Calculations on V4GeSn3 (Amm2, no. 38) with r2SCAN+rVV10 yield a D(E) averaged from about 0.2 eV below to about 0.2 eV above EF of 1.085 states/eV per atom. Calculations on Cu2SiSe2Te (Imm2, no. 44) with DFT (PBEsol) (remark: doubtful: the gap is so narrow that the bands may be crossed or inverted) yield a theoretical Eg^dir of 0.220 eV. With PBEsol+SOC, we obtain for Pd2AgGa2 (P-3m1) a D(E) averaged from about 0.2 eV below to about 0.2 eV above EF of 0.359 states/eV per atom. Calculations on HfZrTiSeS5 (Cm) with rev-vdW-DF2 (remark: doubtful: it includes the strain energy of another functional's geometry) yield a ΔEf of -1.6 eV atom⁻¹. Calculations on LaScS2 (R3m, no. 160) with vdW-DF3-opt1 yield a ΔEf of -2.2 eV atom⁻¹. Calculations on ZnIn4P4Se (R3m, no. 160) with MACE-MPA-0 (machine-learned potential) (remark: without LO-TO splitting) yield a top zone-centre optical mode of 335 cm⁻¹. Calculations on BeCd3S4 (I-42m) with PET-OMat-S (machine-learned potential) yield a volume of 23 Å³/atom. With HSE06 hybrid DFT, we obtain for NbIr2 (I41/amd, no. 141) a volume of 16 Å³/atom. Calculations on Fe2SnGe (Fm-3m, no. 225) with DFT (PBEsol) (remark: without LO-TO splitting) yield a top zone-centre optical mode of 222 cm⁻¹. With HISS, we obtain for Sr3CaRh4Sn4 (I4mm) a D(E) averaged from about 0.4 eV below to about 0.4 eV above EF of 0.457 states/eV per atom and a SrRhSn–CaRhSn mixing energy (P4/nmm endmembers as reference) of 1.587 meV/atom. Calculations on CdGa2Se4 (P-42m, no. 111) with SCAN+rVV10 yield a theoretical band gap of 1.4 eV. Experimentally, CdGa2Se4 (defect chalcopyrite, I-4) has a band gap of 2.43 eV (298 K). With DFT (PBEsol), we obtain for Hf3Pt2 (P-3m1) a second-order elastic constant C33 of 148.9 GPa, a second-order elastic constant C44 of 23.66 GPa, a Poisson's ratio (Hill) of 0.420, a polycrystalline P-wave velocity of 3.433 km/s, an isotropic aggregate VS of 1.276 km/s and a ΘD (elastic) of 157.6 K. With rVV10, we obtain for SrMgNiGa (R3m, no. 160) a ΔEf of -0.2 eV atom⁻¹. Calculations on TaSi5C6 (P3m1, no. 156) with WC yield a D(E) averaged from about 0.4 eV below to about 0.4 eV above EF of 0.183 states/eV per atom. With r2SCAN meta-GGA, we obtain for Zr2CoAs4 (P-4m2) a wavenumber of the lowest-lying optical phonon at the Brillouin zone centre (negative if imaginary) of 89.01 cm⁻¹. With MACE-MPA-0 (machine-learned potential), we obtain for CaFeS2O8 (C2/m, no. 12) (remark: without LO-TO splitting) a top zone-centre optical mode of 1141 cm⁻¹. With DFT (PBEsol), we obtain for Rb2NaRhBr6 (P-3m1, no. 164) a reciprocal of the direction-averaged inverse hole effective mass of 3.103 m_e, a G_VRH of 5.49 GPa, an aggregate Young's modulus Y (VRH) of 13.78 GPa, a second-order elastic constant C11 of 23.77 GPa, a second-order elastic constant C12 of 7.26 GPa and a second-order elastic constant C13 of 2.17 GPa. Calculations on CaZnGe (F-43m, no. 216) with HSE12 yield a bulk modulus B0 of 53 GPa. Calculations on Cs3RbS2 (P-4m2) (at 0.5 GPa) with HSE06 hybrid DFT yield a volume of 43 Å³/atom. Calculations on NiCN2 (P-6m2, no. 187) with AM05 yield a maximum atom-resolved spin moment of 0.000 Bohr magnetons. Calculations on Zn2ScPd3 (P4/mmm) with WC yield a ΔEf of -0.7 eV atom⁻¹. With DFT-LDA, we obtain for r-BN (R3m) (+1% biaxial strain in the (0001) plane) a ΔE vs. the undeformed cell of 5.411 meV/atom and a direction-averaged in-plane stress σip (positive for tension) of 11.18 GPa. With PET-MAD-S 1.6 (machine-learned potential), we obtain for LaScRhSi2 (I-4m2, no. 119) a volume of 20 Å³/atom. With PBEsol+U, we obtain for FeCuC5N6O (I4mm) a net magnetization of 0.1 μB/atom.